First-principles data

a lone Cu adatom on stepped Ti(0001) at the B step (triangular microfacet) was studied in transition-state theory on PBEsol (remark: the same calculation in r2SCAN+rVV10 missed its lab check on barriers), where its rate per path of hopping along the step's foot (25 °C) equals 9.3e+09 s⁻¹ and its rate per path of hopping along the step's foot (100 °C) equals 2.7e+10 s⁻¹.

Within transition-state theory on PBEsol, a lone Ti adatom on stepped Rh(111) at the B step (triangular microfacet) (remark: the same calculation in r2SCAN+rVV10 missed its lab check on barriers) is found to have a rate per path of hopping along the step's foot (25 °C) of 3.2e+09 s⁻¹, a rate per path of hopping along the step's foot (100 °C) of 1.1e+10 s⁻¹ and a rate per path of hopping along the step's foot (250 °C) of 4.3e+10 s⁻¹.

Within transition-state theory on PBEsol with r²SCAN+rVV10's prefactor, a single Sn adatom at an A step (with a square microfacet) of Ag(111) (remark: the same calculation in r2SCAN+rVV10 missed its lab check on barriers) is found to have a rate per path of hopping along the step's foot (25 °C) of 6.1e+06 s⁻¹, a rate per path of hopping along the step's foot (100 °C) of 7.9e+07 s⁻¹, a rate per path of hopping along the step's foot (250 °C) of 1.5e+09 s⁻¹ and a rate per path of hopping along the step's foot (400 °C) of 7.5e+09 s⁻¹.

Within transition-state theory on PBEsol with r²SCAN+rVV10's prefactor, a single Ti adatom at a close-packed step of Ir(100) (remark: the same calculation in r2SCAN+rVV10 missed its lab check on barriers) is found to have a rate per path of hopping along the step's foot (25 °C) of 0.26 s⁻¹, a rate per path of hopping along the step's foot (100 °C) of 120 s⁻¹, a rate per path of hopping along the step's foot (250 °C) of 140000 s⁻¹ and a rate per path of hopping along the step's foot (400 °C) of 7e+06 s⁻¹.

a stepped Mo(110) surface with a single In adatom at a close-packed step was studied in transition-state theory on r²SCAN+rVV10 (remark: this method missed its lab check on barriers; the slab's magnetism may be an artefact), where its rate per path of hopping along the step's foot (25 °C) equals 1.4e+07 s⁻¹, its rate per path of hopping along the step's foot (100 °C) equals 1.5e+08 s⁻¹, its rate per path of hopping along the step's foot (250 °C) equals 2.2e+09 s⁻¹ and its rate per path of hopping along the step's foot (400 °C) equals 9.8e+09 s⁻¹.

Within transition-state theory on PBEsol with r²SCAN+rVV10's prefactor, a stepped Pt(100) surface with a single Rh adatom at a close-packed step (remark: the same calculation in r2SCAN+rVV10 missed its lab check on barriers; functionals disagree on its spin) is found to have a rate per path of hopping along the step's foot (25 °C) of 0.028 s⁻¹, a rate per path of hopping along the step's foot (100 °C) of 20 s⁻¹, a rate per path of hopping along the step's foot (250 °C) of 35000 s⁻¹ and a rate per path of hopping along the step's foot (400 °C) of 2.2e+06 s⁻¹.

Within transition-state theory on PBEsol, a single Cu adatom at a close-packed step of V(110) (remark: the same calculation in r2SCAN+rVV10 missed its lab check on barriers) is found to have a rate per path of hopping along the step's foot (25 °C) of 6.3e+07 s⁻¹, a rate per path of hopping along the step's foot (100 °C) of 5.3e+08 s⁻¹, a rate per path of hopping along the step's foot (250 °C) of 5.9e+09 s⁻¹ and a rate per path of hopping along the step's foot (400 °C) of 2.3e+10 s⁻¹.

a stepped Au(100) surface with a single Pt adatom at a close-packed step was studied in transition-state theory on RPBE with r²SCAN+rVV10's prefactor (remark: the same calculation in r2SCAN+rVV10 missed its lab check on barriers; the adatom is metastable, as it's lower once it enters or rearranges the surface), where its rate per path of hopping along the step's foot (25 °C) equals 570 s⁻¹, its rate per path of hopping along the step's foot (100 °C) equals 52000 s⁻¹, its rate per path of hopping along the step's foot (250 °C) equals 8.8e+06 s⁻¹ and its rate per path of hopping along the step's foot (400 °C) equals 1.5e+08 s⁻¹.

Within transition-state theory on r²SCAN+rVV10, a stepped Cu(100) surface with a single Bi adatom at a close-packed step (remark: this method missed its lab check on barriers) is found to have a rate per path of hopping along the step's foot (25 °C) of 1.2e+08 s⁻¹, a rate per path of hopping along the step's foot (100 °C) of 7.7e+08 s⁻¹, a rate per path of hopping along the step's foot (250 °C) of 6.7e+09 s⁻¹ and a rate per path of hopping along the step's foot (400 °C) of 2.2e+10 s⁻¹.

Within transition-state theory on RPBE with r²SCAN+rVV10's prefactor, a lone Zr adatom on stepped Al(111) at the B step (triangular microfacet) (remark: the same calculation in r2SCAN+rVV10 missed its lab check on barriers; the adatom is metastable, as it's lower once it enters or rearranges the surface; the prefactor is assumed, and may be tenfold off) is found to have a rate per path of hopping along the step's foot (25 °C) of 3.4e+09 s⁻¹, a rate per path of hopping along the step's foot (100 °C) of 1.2e+10 s⁻¹ and a rate per path of hopping along the step's foot (250 °C) of 5.3e+10 s⁻¹.

a single Sn adatom at an A step (with a square microfacet) of Os(0001) was studied in transition-state theory on RPBE with r²SCAN+rVV10's prefactor (remark: the same calculation in r2SCAN+rVV10 missed its lab check on barriers), where its rate per path of hopping along the step's foot (25 °C) equals 4400 s⁻¹, its rate per path of hopping along the step's foot (100 °C) equals 270000 s⁻¹, its rate per path of hopping along the step's foot (250 °C) equals 2.8e+07 s⁻¹ and its rate per path of hopping along the step's foot (400 °C) equals 3.8e+08 s⁻¹.

a single Ni adatom at an A step (with a square microfacet) of Pd(111) was studied in transition-state theory on r²SCAN+rVV10 with PBEsol's prefactor (remark: this method missed its lab check on barriers; the slab's magnetism may be an artefact), where its rate per path of hopping along the step's foot (25 °C) equals 20000 s⁻¹, its rate per path of hopping along the step's foot (100 °C) equals 1e+06 s⁻¹, its rate per path of hopping along the step's foot (250 °C) equals 8.4e+07 s⁻¹ and its rate per path of hopping along the step's foot (400 °C) equals 9.8e+08 s⁻¹.